HSE06 on r2SCAN geometries gives a Zn atom (neighbours O at 1.94, 1.95 and 1.96 Å; nearest metal Ga at 2.71 Å; 2.39 Å from the defect) at an O vacancy holding two H (charge +1; as H2; the missing O was bonded to 2 Ga and 2 Zn; nearest metals Ga at 1.9 Å, Zn at 2.4 Å, Zn at 3.0 Å, Zn at 3.0 Å and Ga at 3.1 Å) in amorphous GaZnO_x (Ga/Zn = 1/1) (remark: a learned potential made the glass; this form is never the stable one in HSE06) a s contribution to the local spin moment in the PAW sphere of 0.030 electrons, a p spin population ρp inside the atom's PAW sphere of 0.027 electrons and an atomic d spin population ρd within the PAW radius of 0.013 electrons. HSE06-D3(BJ)//r2SCAN+rVV10 gives the etch step (*Ge)(*GeH)2GeF + HF(g) + H2O(g) → (*Ge)(*GeH)GeF2 + *GeH2 + H2O(g) (HF breaking the Ge-Ge chain bond, with H2O as the proton's relay) on Ge(110):H (1 H per top Ge) (simulation box with 1.36 nm² in-plane area) (remark: its k-points omit Γ, so the gap may be too wide) an E_LUMO − E_vac of the slab (after the step, any gaseous product desorbed) of -3.04 eV. RPBE//r2SCAN+rVV10 predicts that the reaction SiH2(g) + H* → SiH3* (insertion in a surface bond) at a surface Ga atom on H/GaN(0001) (θ(H) = 3/4, in-plane cell area 1.05 nm²) (remark: not checked against measurements) has an activation energy from the adsorbed state of 0.49 eV and a backward reaction barrier of 1.51 eV. DFT-r2SCAN predicts that the Co_Al-O_i pair in aluminum (Al) (Fm3̄m, no. 225) (108-site cell, d_pair = 3.37 Å, 2 host neighbors in common, CN(O–Al) = 4) has a magnetic moment on the Co atom of 0.04 Bohr magnetons and a magnetic moment on the O atom of 0.00 Bohr magnetons. DD-RSH-CAM gives vanadium incorporated on the B sublattice in hexagonal boron nitride a shortest V–N bond length, q = -1 of 1.94 Å, a displacement of V from the lattice site in charge state -1 of 1.19 Å, a shortest V–N bond length, q = -2 of 1.93 Å and a displacement of V from the lattice site in charge state -2 of 1.12 Å. scalar-relativistic PBE0 gives the zinc–krypton neutral-atom pair in isolation (lowest electronic state found, relative to the separated-atom limit) (remark: not checked against measurements) an interaction energy at a separation of 0.6 Å of 975.7 eV, an interaction energy at a separation of 0.7 Å of 557.1 eV, an interaction energy at a separation of 0.8 Å of 317.3 eV, an interaction energy at a separation of 0.9 Å of 190.4 eV, an interaction energy at a separation of 1 Å of 119.8 eV and an interaction energy at a separation of 1.1 Å of 78.08 eV. r2SCAN+rVV10 on r2SCAN geometries gives an extra Tl atom in organosilicate glass (SiCOH) with CH2 as a quarter of its bridges (charge +1, mean over cells) (remark: not checked against measurements; the glass is a bond-switching model) a migration energy barrier to a distance of 10 Å, referenced to the lowest site of 0.98 eV. ωB97X-D3(BJ) predicts that gaseous MoH(OH)(CO)5 has a dipole moment of 1.02 D. RPBE ΔSCF on r2SCAN+rVV10 geometries gives an N atom (bonded to N) of intact adsorbed N2 on clean RuAl(110) (coverage 1.00 × 10¹⁴ cm⁻²) (remark: its lab check passed, but had no case like this) a N 1s core-level binding energy relative to EF (calibrated against one experimental peak) of 398.50 eV. r2SCAN+rVV10 gives the reaction InH2* + F* + H2(g) → InH3* + HF(g) at a top In atom (originally bonded to 3 O and 3 F) on fluorinated bixbyite In2O3(111), with 3.4 F per nm² (1.78 nm² cell) (remark: not checked against measurements; a state may be metastable) a reaction energy ΔE for taking up the ligand of 1.65 eV. r2SCAN on r2SCAN+rVV10 geometries predicts that the reaction Si-O + NH3 → Si-NH2 + H-O of one molecule with one Si-O bond in a-Si₂N₂O (mean of representative bonds, n = 3) (remark: the same calculation in r2SCAN+rVV10 missed its lab check on reaction energies; a learned potential made the glass; at some sites the attacked bond doesn't fully break) has a ΔrE relative to the infinitely separated molecule and glass, negative if exoergic of 1.79 eV. optB88-vdW//rev-vdW-DF2 predicts that CHC(ads) → C2(ads) + H(ads) on Mo(110) at an O precoverage of 14.3 nm⁻² (slab area 1.12 × 10⁻¹⁴ cm² per cell) (remark: the same calculation in rev-vdW-DF2 missed its lab check on clean surfaces' barriers; the surface itself rearranges; the layer rearranges into a higher form than its reference, and a lower one may exist; the search may have missed a lower arrangement of the layer; no saddle, and the path may rise further) has an activation energy along the proposed path, from the adsorbed reactant of 2.11 eV. one-shot HSE06 on r2SCAN+rVV10 orbitals and geometries gives a freestanding (112)-oriented tetragonal ZrO₂ (P42/nmc) thin film with a thickness of 8 cation layers (hkl relative to a 3.6 Å × 3.6 Å × 5.2 Å cell, unpassivated) (remark: this method missed its lab check; it may have no barrier to the lower form; only metastable; the k-mesh can miss a band edge) an E_vac − E_VBM(bulk) averaged over both surfaces of 6.97 eV. DFT-HSE06 predicts that N occupying the oxygen site in a-InGaZnO₄ (O site originally coordinated by Ga (1.91 Å) and three In (2.14, 2.26 and 2.33 Å)) (remark: a learned potential made the glass; not checked against measurements, and a related check on crystals missed; a single hole may be bound too weakly; one site in one model) has a U_eff of 0.46 eV. BEEF-vdW on rescaled rev-vdW-DF2 geometries predicts that outward diffusion of O at the Al-terminated Al3Ti(110) surface (1.4 O atoms/nm², from its most stable site 2.15 to 5 Å deep to that up to 2.15 Å deep) (remark: not checked against measurements) has an overall activation barrier Ea (not ZPE-corrected) of 0.18 eV. LAK on r2SCAN geometries predicts that hexagonal ZnO (P63mc) with Nb substituting for 2.78% of the Zn atoms (1.2×10²¹ cm⁻³) (periodic array of neutral dopants, at the undoped r2SCAN lattice, site symmetry m, no spin-orbit coupling) (remark: not checked against measurements; another form is close in energy, and other methods may prefer it) has a Nb-projected weight of the conduction-band edge of 1.0 % and a CB edge exchange splitting (minority spin minus majority spin) of 0.029 eV.